BaSrHf2O6 (Cmmm) was studied in LDA, where its electron band mass equals 0.48 m_0.
ordered Al0.2In0.6Ga0.2P0.6As0.4 (Pm, monoclinic) was studied in LDA (remark: doubtful: the gap is so narrow that the bands may be inverted), where its electron band mass equals 0.05 m_0.
Within LDA, Ga2 S1 Te2 (Cc, monoclinic) is found to have an electron band mass of 0.16 m_0.
Ag1 Au1 K4 Sb2 (C2/m, monoclinic) was studied in SCAN, where its electron band mass equals 0.37 m_0.
gallium(II) sulfide (GaS) (P-6m2, hexagonal) was studied in PBE+D3(BJ), where its electron band mass equals 0.47 m_0.
Within PBE, Sn3Si5 (Pm) (remark: doubtful: the gap is so narrow that the bands may be inverted) is found to have an electron band mass of 0.17 m_0.
Al4PBi2Sb (I-42m) was studied in PBEsol+D3, where its electron band mass equals 0.26 m_0.
Within PBE+D3(BJ), a 2D sheet of Mo2 S2 Se4 W1 (Cm, monoclinic) (2 layers) (remark: doubtful) is found to have an electron band mass of 0.72 m_0.
A 2D sheet of Hf1 Pt1 S1 Se3 (Pm, monoclinic) (2 layers) was studied in r2SCAN (remark: doubtful), where its electron band mass equals 0.54 m_0.
A sheet of 2H-MoTe2 (P63/mmc) (3 layers) was studied in LDA, where its electron band mass equals 0.48 m_0.
Within LDA, ordered Sb2Se1.5Te1.5 (Pm, monoclinic) is found to have an electron band mass of 0.24 m_0.
A 2D sheet of CdI2-type magnesium iodide (P-3m1, trigonal) (2 layers) was studied in PBE+D3(BJ), where its electron band mass equals 0.42 m_0.
ordered Sn0.25Ge0.75Te0.125S0.125Se0.75 (Cm, monoclinic) was studied in rVV10, where its electron band mass equals 0.28 m_0.
Within PBE, Cu3 Nb1 S1 Se3 (R3m, rhombohedral) is found to have an electron band mass of 1.14 m_0.
Within r2SCAN+rVV10, a 2D sheet of Bi1 Sb1 Sn1 Te4 (C2/m, monoclinic) (2 layers) is found to have an electron band mass of 0.13 m_0.
Ag1 F8 H4 Li3 (R-3m, rhombohedral) was studied in PBEsol, where its electron band mass equals 0.70 m_0.